We ran optB86b-vdW on r2SCAN geometries on an indium dopant on an iridium site (InIr) in IrSi (Pnma) (remark: not checked against measurements) and found that its solution energy (against bulk In and bulk Ir) is 1.72 eV.
We ran optB86b-vdW on r2SCAN geometries on an antimony dopant on a cobalt site (SbCo) in CoSi2 (Fm-3m) (rich limits from the elemental reference phases or the onset of spontaneous vacancy formation, neglecting secondary compound phases) (remark: not checked against measurements) and found that its solution energy (Co-rich, Sb from bulk Sb) is 4.02 eV and its solution energy (Si-rich, Sb from bulk Sb) is 2.67 eV.
When amorphous Ta75Si25 with one added Ga atom (initially placed in the largest voids and relaxed, averaged over sites) is calculated with RPBE on r2SCAN geometries (remark: not checked against measurements; a learned potential made the glass), the solution energy (against bulk Ga) is 0.98 eV.
We ran r²SCAN on La on Ta's site in Ta5N6 (P63/mcm) (the lowest of the inequivalent sites) (remark: not checked against measurements; the ideal crystal is unstable in this method) and found that its solution energy (against bulk La and bulk Ta) is 1.63 eV.
We ran r²SCAN on platinum in an interstitial position (Pt_{i}) in HfC (Fm-3m) (remark: not checked against measurements; it pushes an atom of C off its site) and found that its solution energy (against bulk Pt) is 7.04 eV.
We ran RPBE on rescaled r2SCAN geometries on one O atom captured by the N monovacancy in Nb4N3 (I4/mmm) (lowest-energy N site, O coordinated by 6 Nb, vacancy formation energy included, O referenced to O2 gas and N to the pure element) (remark: not checked against measurements) and found that its solution energy (without zero-point energy) is -1.29 eV and its solution energy (with zero-point energy from r2SCAN) is -1.26 eV.
We ran PBEsol on r2SCAN geometries on Rh on Nb's site in NbSi2 (P6222) (remark: not checked against measurements) and found that its solution energy (against bulk Rh and bulk Nb) is 0.93 eV.
We ran RPBE on rescaled r2SCAN geometries on one argon atom captured by a single vacancy in Ta (Im-3m) (9 Ta neighboring Ar, counting the cost of forming the vacancy, relative to gas-phase Ar) (remark: not checked against measurements) and found that its solution energy (without zero-point energy) is 7.52 eV and its solution energy (with zero-point energy from r2SCAN) is 7.54 eV.
We ran r2SCAN+rVV10 on r2SCAN geometries on an extra La atom in amorphous MgSiO3 (charge +1, Fermi level at mid-gap, mean over cells' lowest sites) (remark: not checked against measurements; a learned potential made the glass) and found that its solution energy (against bulk La) is -2.48 eV and its solution energy (against a free La atom) is -6.69 eV.
We ran PBEsol on r2SCAN geometries on In on Si's site in TaSi2 (P6222) (remark: not checked against measurements) and found that its solution energy (against bulk In and bulk Si) is 2.00 eV.
When an antimony dopant on a titanium site (SbTi) in TiN (Fm-3m) (rich limits from the elemental reference phases or the onset of spontaneous vacancy formation, neglecting secondary compound phases) is calculated with PBEsol on r2SCAN geometries (remark: not checked against measurements), the solution energy (Ti-rich, Sb from bulk Sb) is 6.99 eV and the solution energy (N-rich, Sb from bulk Sb) is 4.45 eV.
When a potassium dopant on a zirconium site (KZr) in ZrC (Fm-3m) (rich limits from the elemental reference phases or the onset of spontaneous vacancy formation, neglecting secondary compound phases) is calculated with r²SCAN (remark: not checked against measurements), the solution energy (Zr-rich, K from bulk K) is 8.72 eV and the solution energy (C-rich, K from bulk K) is 7.58 eV.
We ran DD-PBE0 on r2SCAN geometries on an extra Ni atom in hydrogenated amorphous silicon carbide (SiC:H) with 42% H (total cell charge 0, mean over cells of the lowest-energy site) (remark: not checked against measurements; the glass is a bond-switching model) and found that its solution energy (against a free Ni atom) is -2.63 eV.
We ran PBEsol on rescaled r2SCAN geometries on fluorine in an interstitial position (F_{i}) in NiSi2 (Fm-3m) (most favorable position, F surrounded by 8 Si and 6 Ni atoms, with respect to F in gaseous F2) (remark: not checked against measurements) and found that its solution energy (without zero-point energy) is -0.54 eV and its solution energy (with zero-point energy from r2SCAN) is -0.54 eV.
We ran r²SCAN on germanium in an interstitial position (Ge_{i}) in V2AlC (P63/mmc) (remark: not checked against measurements) and found that its solution energy (against bulk Ge) is 3.63 eV.
We ran HSE06 on r2SCAN geometries on amorphous Ta2O5 with one added Ni atom (q = +3 e, Fermi level in mid-gap, arithmetic mean over the global-minimum sites of the cells) (remark: not checked against measurements; a learned potential made the glass) and found that its solution energy (against a free Ni atom) is -3.49 eV.
When Nb on V's site in VN (P-6m2) is calculated with PBEsol on r2SCAN geometries (remark: not checked against measurements), the solution energy (against bulk Nb and bulk V) is 0.72 eV.
When an extra In atom in amorphous Zr2Al2O7 (charge +3, Fermi level at mid-gap, mean over cells' lowest sites) is calculated with DD-PBE0 on r2SCAN geometries (remark: not checked against measurements; a learned potential made the glass), the solution energy (against a free In atom) is -2.31 eV.
When amorphous ZrB2 with one added Ga atom (initially placed in the largest voids and relaxed, averaged over sites) is calculated with RPBE on r2SCAN geometries (remark: not checked against measurements; a learned potential made the glass), the solution energy (against bulk Ga) is 0.77 eV.
We ran r2SCAN+rVV10 on one Kr atom in amorphous phase of Sc2O3 (lowest-energy site in one cell, centered 0.8 Å from the nearest atom of the pristine glass, shortest contact Kr–O 2.69 Å) (remark: not checked against measurements; a learned potential made the glass; bonds of the glass change) and found that its solution energy (from the free gas, negative if bound) is 2.84 eV and its zero-point correction to the solution energy is 0.03 eV.
When a single Fe impurity in carbon-doped silicon oxide (SiCOH) with 25% CH2 bridging (q = -1 e, Fermi level in mid-gap, arithmetic mean over the global-minimum sites of the cells) is calculated with PBEsol on r2SCAN geometries (remark: not checked against measurements; the glass is a bond-switching model), the solution energy (against bulk Fe) is 5.25 eV and the solution energy (against a free Fe atom) is -0.41 eV.
When silicon in an interstitial position (Si_{i}) in ZrB2 (P6/mmm) is calculated with r²SCAN (remark: not checked against measurements; may not be converged with the cell's size; it pushes an atom of B off its site), the solution energy (against bulk Si) is 7.37 eV.
We ran optB86b-vdW on r2SCAN geometries on Sn on C's site in WC (P-6m2) (remark: not checked against measurements) and found that its solution energy (against bulk Sn and diamond) is 9.63 eV.
When sodium in an interstitial position (Na_{i}) in WN (Pm-3m) is calculated with PBEsol on r2SCAN geometries (remark: not checked against measurements), the solution energy (against bulk Na) is 0.73 eV.
When an osmium dopant on a zirconium site (OsZr) in ZrSi2 (Cmcm) (rich limits from the elemental reference phases or the onset of spontaneous vacancy formation, neglecting secondary compound phases) is calculated with optB86b-vdW on r2SCAN geometries (remark: not checked against measurements), the solution energy (Zr-rich, Os from bulk Os) is 3.39 eV and the solution energy (Si-rich, Os from bulk Os) is 1.38 eV.
We ran rev-vdW-DF2 on r2SCAN+rVV10 geometries on one H2O molecule in amorphous phase of Y2Si2O7 (lowest-energy site in one cell, centered 2.35 Å from the nearest atom of the pristine glass, shortest contact H–O 1.63 Å) (remark: not checked against measurements; a learned potential made the glass; for the intact gas, which may also react with the glass) and found that its solution energy (from the free gas, negative if bound) is -0.86 eV.
We ran PBEsol on r2SCAN geometries on amorphous GeSe with one added W atom (q = +5 e, Fermi level in mid-gap, arithmetic mean over the global-minimum sites of the cells) (remark: not checked against measurements; a learned potential made the glass) and found that its solution energy (against bulk W) is 2.89 eV and its solution energy (against a free W atom) is -6.25 eV.
When one NO molecule in amorphous phase of As2Se3 (lowest-energy site in one cell, centered 3.03 Å from the nearest atom of the pristine glass, shortest contact N–As 2.83 Å) is calculated with PBE0-D3(BJ) on r2SCAN+rVV10 geometries (remark: not checked against measurements; a learned potential made the glass; the search can miss sites where the gas takes an electron or reacts), the solution energy (from the free gas, negative if bound) is -0.21 eV.
We ran r²SCAN on an osmium dopant on a tantalum site (OsTa) in Ta2N (P-31m) (remark: not checked against measurements) and found that its solution energy (against bulk Os and bulk Ta) is 2.92 eV.
We ran DD-PBE0 on r2SCAN geometries on an extra Ru atom in amorphous La2Hf2O7 (charge +1, Fermi level at mid-gap, mean over cells' lowest sites) (remark: not checked against measurements; a learned potential made the glass; the glass settled further in some cells) and found that its solution energy (against a free Ru atom) is -3.18 eV.
We ran PBEsol on r2SCAN geometries on a lanthanum dopant on a hafnium site (LaHf) in HfB2 (P6/mmm) (remark: not checked against measurements; may not be converged with the cell's size) and found that its solution energy (against bulk La and bulk Hf) is 4.62 eV.
When vanadium in an interstitial position in Ta4N3 (I4/mmm) (defect rock salt, vacancies ordered) is calculated with r²SCAN (remark: not checked against measurements; the ideal crystal is unstable in this method), the solution energy (against bulk V) is 6.24 eV.